* LiPd2O4 in Imma: DFT (r2SCAN) mean Bader basin volume V_Bader of Li 3.5 Å³, mean Bader basin volume V_Bader of Pd 11.8 Å³, mean Bader basin volume V_Bader of O 13.2 Å³